Simulation summary

DFT-r2SCAN gives Zn2(SO4)S (Cc) a heat of formation of -1.37 eV per atom.
DFT-r2SCAN gives the K-Ra compound K2Ra (P63/mmc, no. 194) a max. atomic moment of 0.06 μB, a μ_0M_s of 0.01 T and an absolute spin polarisation at the Fermi level of 22 %.